Q: What does r²SCAN on r²SCAN+rVV10 geometries give for an O atom (in Cl3MoO; bonded to Mo) of the adsorbed product of the step O-H* + MoOCl4 → O-MoOCl3* + HCl on hydroxylated (-111) face of monoclinic-phase HfO2 bearing 2.3 terminal and 2.3 bridging OH groups per square nanometer (coverage 0.76 per nm²) (remark: the product may have lower forms; less sure, as electrons probably drifted into a level that the hole pulls down)?
A: The atoms-in-molecules (AIM) charge on O with the core vacancy present and its charge counted is -0.48 e and the ΔN_Bader of the adsorbate (core-hole state minus ground state, overestimates charge transfer) is 0.41.

Q: What does harmonic transition-state theory on rev-vdW-DF2 give for the reaction (CH3)3CN* → CH3C(CH2)(CH3)N* + H* on Si-terminated hexagonal MoSi2(10-11) (remark: this method missed its lab check on barriers; the surface itself rearranges)?
A: The log10 of the forward rate coefficient in s⁻¹ at 200 °C is -4.4, the log10 of the forward rate coefficient in s⁻¹ at 300 °C is -1.4, the log10 of the forward rate coefficient in s⁻¹ at 400 °C is 0.6 and the log10 of the reverse reaction rate per site in s⁻¹ at unit coverages and 300 °C is 0.2.

Q: What does rev-vdW-DF2 give for the band of the antisymmetric N-H stretch of NH2 bonded to Hf and Si (mixed with the N-H stretch of weakly hydrogen-bonded NH bonded to two Si; one mode per cell) at the reacting site after the step N-H* + Hf(NEtMe)4 → N-Hf(NEtMe)3* + HNEtMe on β-phase Si3N4 (0001) surface with areal densities of 6.0 NH2/nm² and 6.0 NH/nm² (1.5 nm² cell) (remark: not checked against measurements; the product may have lower forms)?
A: The surface-normal component of the infrared intensity per cell is 4.7 km/mol.

Task: estimate the DD-PBE0 on r²SCAN geometries result for interstitially incorporated Ir in amorphous HfO2 (Fermi level at mid-gap) (remark: not checked against measurements; a learned potential made the glass).
Answer: lowest-energy charge state 1 e

Q: What does HISS give for an O vacancy near the interface of SiO2 on Si(001) (0.2 Å into the Si from interface 2, at a site bonded to 2 Si) (remark: one site in one model; one charge is only metastable; the same calculation in HSE06 missed its lab check)?
A: The (+2/+1) charge transition level above the Si VBM is -0.05 eV, the (+2/0) charge transition level above the Si VBM is -0.47 eV and the (+1/0) charge transition level above the Si VBM is -0.89 eV.

Q: What does HSE06 ΔSCF on r²SCAN+rVV10 geometries give for a C atom (in C2H7O2Si; bonded to 3 H and Si; one of 2 alike) of the adsorbed product of the step O-SiMe2(NMe2)* + H2O2 → O-SiMe2(OOH)* + HNMe2 (earlier: SiMe2(NMe2)2 binds at O-H and loses NMe2 as HNMe2) on hydroxylated α-cristobalite SiO2(101) (single silanols, 4.9 OH/nm²) (coverage 0.61 per nm²) (remark: its lab check passed, but had no case like this; the product may have lower forms)?
A: The C 1s binding energy (referenced to the vacuum level of the adsorbate-free surface, calibrated to one measured line) is 290.02 eV.

Q: What does HSE06 (partly with r²SCAN force constants) + T-matrix and Boltzmann transport give for Sn_P in zinc-blende BP (charge -1, no free-carrier scattering, 1e20 defects/cm³) (remark: the same calculation in r2SCAN missed its lab check on dopants that give free carriers)?
A: The κL (300 K, defect mass perturbation only) is 163 W/(m·K) and the κL (300 K, defect IFC perturbation only) is 394 W/(m·K).

Task: estimate the rev-vdW-DF2 result for substitutional B on the Ni site 4.4 Å below the Ni-terminated δ-Ni2Si(100) surface (axes b < a < c).
Answer: z(B) − z(top atoms of clean surface) -4.31 Å, off-centre displacement of the boron atom 0.71 Å, r(B–nearest Ni) 2.08 Å, r(B–nearest Si) 2.16 Å, Bader effective charge of B -0.40 e and largest atomic displacement in the host lattice 0.41 Å

Q: What does HISS give for oxygen vacancy point defect in non-crystalline InGaZnO4 (168-atom sample no. 6) (remark: a learned potential made the glass; not checked against measurements)?
A: The (+2/0) charge transition level below the conduction band minimum, between the most stable site of each charge state is 0.05 eV.

Task: estimate the PBEsol + Boltzmann transport with a constant mean free path result for half-Heusler MgNiBi in F-43m, No. 216 (r2SCAN structure) (remark: not checked against measurements).
Answer: transverse ordinary magnetoresistance Δρ/ρ0 (three-axis mean, B × mean free path = 100 T·nm) 0.78 %, transverse ordinary magnetoresistance Δρ/ρ0 (three-axis mean, B × mean free path = 1000 T·nm) 21 %, longitudinal orbital MR (three-axis average, field × mean free path = 100 T nm) 1.0 % and longitudinal orbital MR (three-axis average, field × mean free path = 1000 T nm) 20 %

Q: What does PBE0-D3(BJ) give for gaseous LaBr2?
A: The permanent dipole moment is 5.07 D, the energy of the highest-lying occupied molecular orbital is -4.41 eV, the calculated HOMO/LUMO gap, ΔEH-L is 2.19 eV, the E_ZPE is 2.9 kJ mol⁻¹, the S⦵(298 K) is 338 J/(mol K) and the harmonic frequency of the mode with the highest IR intensity is 232 cm^-1.

Q: What does B3LYP-D4/C-PCM with 12 explicit outer waters give for [Ba(HPO4)(H2O)7](aq) (square antiprismatic, singlet, ligand bound by 1 phosphoryl O, protonated at phosphoryl O; ligand, in any protonation state: phosphate)?
A: The mean Ba–O_phosphoryl distance is 2.789 Å, the average Ba–OH₂ bond length is 2.870 Å, the number of H-bonds donated by the solute to the outer waters is 10 and the no. of H-bonds accepted from outer H₂O is 9.

Task: estimate the r²SCAN+rVV10 result for La-substituted wurtzite Al0.83Sc0.17N (12.5% cation-site substitution) (stress-free, one quasi-random Al34Sc8La6N48 cell) (remark: this method missed its lab check).
Answer: electromechanical coupling coefficient k_t² 12.3 %

Q: What does HSE06 on r²SCAN geometries give for an O atom (bonded to 1 Ga and 3 Zn at 1.96 to 2.10 Å) in amorphous In-Ga-Zn-O (In:Ga:Zn = 4:2:3) (defect-free, quenched sample 5) (remark: such values missed their lab check; a learned potential made the glass)?
A: The ¹⁷O quadrupole coupling C_Q (eQV_zz/h) is 3.00 MHz.

Task: estimate the rev-vdW-DF2//r²SCAN+rVV10 result for the etch step (*Ge)(*GeH)2GeH + H2(g) → (*Ge)(*GeH)GeH2 + *GeH2 (H2 breaking the Ge-Ge chain bond) on hydrogen-terminated germanium (110) with one Ge-H bond per top-layer atom (1.36 nm² cell) (remark: r2SCAN+rVV10 missed its lab check on barriers).
Answer: barrier height ΔE‡ above the adsorbed pre-reaction complex 2.70 eV, energy of the transition state with respect to the infinitely separated reactants 2.66 eV and Ea,rev 1.66 eV

Task: estimate the PBEsol result for B-steps, running along a close-packed direction with triangular microfacets, on the (111) surface of Al3Sc (L12 structure, unreconstructed, one layer high, from the vicinal (332) surface with terraces 13.3 Å wide, lowest-energy edge termination in PBEsol at midway chemical potentials, whose least coordinated atom is Al with 7 neighbours, with 0.33 fewer Sc atoms per period than the crystal and its terraces would have) (remark: such dipoles came out smaller than the few measured ones).
Answer: step dipole per period along the edge (positive values lower the work function) 0.288 D

Q: What does r2SCAN give for an In atom (bonded to 5 O; to 6 O without the defect; 2.09 Å from the defect) at an O vacancy (charge +2; the missing O was bonded to 1 In, 1 Ga and 2 Zn; nearest metals Zn at 1.8 Å, In at 2.1 Å, Zn at 2.5 Å, Ga at 2.7 Å and Zn at 3.1 Å) in amorphous In-Ga-Zn-O (In:Ga:Zn = 2:1:3) (remark: not checked against measurements; a learned potential made the glass; includes a lasting rearrangement of the glass; without the cell's charged background, about 0.2 eV higher per unit of positive charge; with the core hole its sign may differ)?
A: The initial-state In 1s core-level binding energy shift relative to the In average in the defect-free film is 0.16 eV and the In 1s binding energy shift in the initial-state approximation, relative to the same atom without the defect is 0.40 eV.

Task: estimate the HSE06 on r²SCAN geometries result for an O atom (bonded to 3 In and 1 Zn; 3.22 Å from the defect) at an O vacancy (charge 0; the missing O was bonded to 1 In and 2 Ga; nearest metals Ga at 1.6 Å, Ga at 1.6 Å, In at 2.1 Å, Zn at 3.2 Å and In at 3.2 Å) in amorphous In-Ga-Zn oxide (In:Ga:Zn = 2:1:1) (remark: such values missed their lab check; a learned potential made the glass).
Answer: ¹⁷O quadrupole coupling C_Q (eQV_zz/h) 2.66 MHz

Task: estimate the ωB97M-V//r²SCAN+rVV10 result for PCl3 adsorbed on Si(100)-(2×1), with one Cl on each dimer atom (coverage 0.85 per nm², intact) (remark: not checked against measurements).
Answer: binding energy to the surface (negative if bound) -0.34 eV

Task: estimate the rev-vdW-DF2//r²SCAN+rVV10 result for a full inhibitor layer of trimethoxy(propyl)silane (bound by Si(nPr)(OMe)3 → SiC5H13O2* + CH2O* + ½ H2) on bare Mo(110) slab (1.54 nm² cell, 2.0 molecules per nm²) (remark: r2SCAN+rVV10 missed its lab check on layers' densities and losses; the first product reacted further).
Answer: average reaction energy per molecule -2.09 eV and ΔEr of re-attaching the weakest-held molecule -1.89 eV

Task: estimate the PBEsol on rescaled r²SCAN geometries result for one chlorine atom introduced into the amorphous Ru50Ta50 structure (mean over cells, without zero-point energy) (remark: not checked against measurements; a site's energy may be too low, if the glass itself settled; an unconverged hop may be higher; for H in metallic glasses such barriers are mostly above the measured ones; a learned potential made the glass).
Answer: activation energy for diffusion 2.12 eV

Q: What does PBEsol give for a single Cu adatom on Rh(111) with a quarter monolayer of S (remark: the added element's arrangement is assumed)?
A: The d(ad–Rh), shortest, most stable site is 2.49 Å, the height h at the preferred adsorption site, above the top atom of the clean surface is 0.31 Å, the Bader charge q in the most favorable site is 0.37 e and the abs(μ_spin) on the adatom (Hirshfeld, lowest site) is 0.00 μ_B.

Task: estimate the LDA result for 8 ML MoSe2 in the AbA BcB CaC AbA BcB CaC AbA BcB stacking arrangement (sites lettered from the bottom, anions in capitals) (remark: not checked against measurements).
Answer: valence band maximum with respect to the top-surface vacuum level -5.273 eV and conduction band edge Ec relative to the vacuum level on the upper side -4.726 eV

Task: estimate the RPBE on r²SCAN+rVV10 geometries result for one Fe atom on defect-free freestanding single-layer 1T-HfS2 (remark: not checked against measurements; may not be converged).
Answer: cross-layer diffusion barrier starting at the landing site 2.95 eV

Task: estimate the LDA result for perovskite SrTiO3 with 1 Ba for Sr in 4 formula units ((001) film at -3% biaxial strain, space group Cmm2, pseudocubic axes a ≤ b) (remark: not checked against measurements; for one orientation of the dopants; the cell is polar, so this may be a frozen ferroelectric's response; omits the quantum motion that keeps real SrTiO3 non-polar; includes local shifts around the defects).
Answer: polarization estimated from nominal ionic charges 22.3 μC/cm²

Task: estimate the optB88-vdW//rev-vdW-DF2 result for the reaction RuH(PF3)4* → RuH(PF3)3* + PF3* on Ru/Si-terminated CsCl-type RuSi(110) (remark: this method puts whole depositions too far uphill).
Answer: ΔE_rxn (species adsorbed separately) -2.19 eV

Q: What does rev-vdW-DF2 give for the reaction cyclo[C(CH2CH3)(SiH3)CHCHCHCH]* → cyclo[C(CH2CH3)(SiH2)CHCHCHCH]* + H* on Si-terminated IrSi(011) (axes b < a < c) (remark: this method missed its lab check; a much lower path may exist; it probably has a faster way to split; only an estimate, as no saddle converged)?
A: The barrier height from the adsorbed reactant to the transition state is 1.40 eV and the apparent activation energy relative to the gas-phase reactant is -0.36 eV.

Q: What does rev-vdW-DF2 give for the Ru(0001) surface with adsorbed Ru(CF3C(O)CC(CF3)O) (remark: this method missed its lab check)?
A: The energy of formation from Ru(s), H2O(g), CH4(g), HF(g) and H2(g) is 9.50 eV.

Task: estimate the scalar-relativistic r²SCAN result for the Rb + La system (two neutral atoms in free space) (lowest electronic state found, relative to the separate atoms) (remark: not checked against measurements; r2SCAN's free La atom has a configuration that isn't the lowest in CCSD(T)).
Answer: pair potential V(r) at r = 1.1 Å 181.4 eV, pair potential V(r) at r = 1.2 Å 126.9 eV, pair potential V(r) at r = 1.3 Å 89.19 eV, pair potential V(r) at r = 1.4 Å 62.82 eV, pair potential V(r) at r = 1.5 Å 44.48 eV and pair potential V(r) at r = 1.6 Å 31.72 eV

Task: estimate the HISS result for an O vacancy with 2 N in place of 2 O beside it near the interface of amorphous Al2O3 on bixbyite In2O3(001) (0.1 Å into the amorphous Al2O3 from interface 1) (remark: one site in one model; includes a wider rearrangement of the stack; the same calculation in HSE06 missed its lab check).
Answer: E(+3/+2) − EV in bixbyite In2O3 1.53 eV and E(+2/0) − EV in bixbyite In2O3 2.21 eV

Q: What does HSE06 ΔSCF give for an Al atom (bonded to 4 O at 1.75 to 1.86 Å; 1.1 Å into the amorphous Al2O3 from the interface) in a stack of Al2O3 on In0.5Ga0.5As(001) with cation termination (remark: atoms' shifts narrowly missed their lab check; one small model of the interface; the alloy is an ordered stand-in; the frozen core made Al's shifts 12% off in test molecules)?
A: The Al 2p binding energy shift relative to the average inside the amorphous Al2O3 is -0.09 eV.

Task: estimate the PBEsol result for Ta_Ru in RuAl in Pm-3m, No. 221 (remark: not checked against measurements).
Answer: E_f − E_f,min for Ta sites, Ru-rich limit bounded by zero native defect formation energy 3.26 eV, E_f − E_f,min for Ta sites, Al-rich limit bounded by zero native defect formation energy 0.99 eV and E_f − E_f,min for Ta sites at mid-range chemical potentials 2.12 eV